{"formula": "carbon on the oxygen site with added hydrogen near the interface of a-HfO2 on a-InGaZn4O7", "case": "3.7 Å into the a-InGaZn4O7 from interface 1", "xc": "DFT-r2SCAN", "remark": "one site in one model; includes a wider rearrangement of the stack; an unsure charge correction; not checked against measurements", "hydrogen binding energy (positive when bound, relative to the free atom) for a charge-conserving reaction at q = +4 [eV]": 1.00}
{"formula": "SrF2 (bulk)", "sg": "Fm-3m", "case": "etch reaction SrF2(s) + 2 Hdmae(g) → Sr(dmae)2(g) + 2 HF(g) (dmae = 2-dimethylaminoethoxide)", "xc": "RPBE//r²SCAN+rVV10", "remark": "only r2SCAN+rVV10 has a lab check's verdict", "overall reaction energy, normalised to the number of atoms removed [eV]": 4.43}
{"formula": "a-InGaZnO4 (6.9 OH/nm²)", "case": "band of the bend of OH bonded to Ga (one mode per cell) at the reacting site after the step O-SiH2(NEt2)* + H2O → O-SiH2(OH)* + HNEt2 (earlier: SiH2(NEt2)2 binds at O-H and loses NEt2 as HNEt2), cell covering 1.2 square nanometres", "xc": "rev-vdW-DF2", "remark": "such values missed their lab check in r2SCAN+rVV10; one small patch, and a learned potential made the glass; the product may have lower forms", "harmonic vibrational frequency [1/cm]": 825}
{"formula": "clean Ta(110) surface", "case": "S atom (bonded to H and C, and to 2 Ta of the surface) of intact adsorbed EtSH, adsorbate coverage of 0.81 per nm²", "xc": "r²SCAN on r²SCAN+rVV10 geometries", "remark": "at best metastable, as a reacted form is lower", "ground-state q_Bader(S) [e]": -0.35, "final-state partial charge on S from Bader analysis, including the charge of the core hole [e]": -0.48, "core-hole-induced increase in the adsorbate's Bader electron count (overestimates CT)": 0.74}
{"formula": "silicon nitride wet-etch step in which aqueous H3O⁺ breaks the Si-N bond of the model cluster Si(NH2)2(OH)-NHSiH3 by acid hydrolysis", "case": "4 additional explicit H₂O, etchant at 1 mol L⁻¹, associative reaction path", "xc": "ωB97M-V/SMD//B3LYP-D4", "remark": "this method missed its lab check", "electronic energy of the product complex relative to the isolated reactants [kJ/mol]": -185.7}
{"formula": "Sn_3/ML-MoSe2 (ML = monolayer)", "case": "adsorption only, no surface reaction", "xc": "rev-vdW-DF2", "remark": "the same calculation in r2SCAN+rVV10 missed its lab check", "ΔE(upright or heaped − flat-lying) [eV]": 0.17}
{"formula": "gas-phase silylation Cu(iPr-amd) + SiHCl3 → Cu(SiCl3) + HiPr-amd", "case": "HiPr-amd: N,N'-diisopropylacetamidine, iPr-amd: N,N'-diisopropylacetamidinate", "xc": "PBE0-D3(BJ)//ωB97X-D3(BJ)", "remark": "not checked against measurements", "reaction enthalpy ΔHr (298 K) [kJ/mol]": -28.6}
{"formula": "hydroxylated w-ZnO(0001) with a bridging OH coverage of 5.6 nm⁻²", "case": "surface Zn atom (bonded to 4 O; 1.4 Å below the adsorbate-free surface's top heavy atom; one of 3 alike) beside intact adsorbed SiMe2(NMe2)2, adsorbate coverage of 0.92 per nm²", "xc": "PBEsol ΔSCF on r²SCAN+rVV10 geometries", "remark": "its lab check passed, but had no case like this; the slab has an unscreened polarization field; the slab's own field lowers the top's lines by roughly 0.2 eV against the substrate's; a bond of the surface opens", "ΔEB(Zn 2p3/2) relative to the substrate line [eV]": 0.17}
{"formula": "Si adatom on the Si termination of C11b-WSi2(112)", "case": "as-cleaved surface cell kept, top atoms shifted to the lowest minimum found", "xc": "DFT-r2SCAN", "remark": "not checked against measurements; this form of the face wouldn't be stable in equilibrium", "jump attempt frequency across [11-1] in Vineyard's harmonic transition state theory [THz]": 12, "magnitude of the imaginary frequency at the saddle point, across [11-1] [THz]": 1.5}
{"formula": "aqueous conversion of [Sn(C2O4)2(H2O)2] (octahedral, singlet, ligand bound by 4 carboxyl O) to [Sn(C2HO4)(C2O4)(OH)(H2O)2] (octahedral, singlet, ligand bound by 3 carboxyl O, protonated at carboxyl O)", "case": "balanced by liquid water; ligand, in any protonation state: oxalate", "xc": "ωB97M-V/SMD//B3LYP-D4 with no outer waters", "remark": "not checked against measurements", "standard Gibbs energy difference (products − reactants) at 25 °C [kJ/mol]": 6.8}
{"formula": "amorphous Ga-Zn mixed oxide with a molar Ga-to-Zn ratio of 1:5", "case": "Zn atom (bonded to 5 O at 1.96 to 2.37 Å), defect-free quenched configuration #3", "xc": "r²SCAN with semicore states", "remark": "such values missed their lab check; a learned potential made the glass", "QCC C_Q for Zn-67 [MHz]": -10.5}
{"formula": "amorphous In-Ga-Zn oxide (In:Ga:Zn = 2:3:1)", "case": "O atom (bonded to 2 In and 1 Ga; 2.92 Å from the defect) at an O vacancy holding one H (charge -1; as H on metal; the missing O was bonded to 1 In, 2 Ga and 1 Zn; nearest metals In at 1.6 Å, Ga at 2.0 Å, Ga at 2.1 Å, Zn at 2.7 Å and Ga at 3.5 Å)", "xc": "HSE06 on r²SCAN geometries", "remark": "such values missed their lab check; a learned potential made the glass; it may ionize in a larger cell; metals trap two of the electrons, and in HSE06 such forms are almost never as stable as charge +1; the sign means little, as η is near 1", "C_Q (e²qQ/h) of ¹⁷O [MHz]": 4.57}